DFT results

Compound & Symmetry & Method & Remark & top zone-centre optical mode [cm-1] \\
\hline
Zr6N5 & C2/m, #12 & PET-MAD-S 1.6 (machine-learned potential) & without LO-TO splitting & 539 \\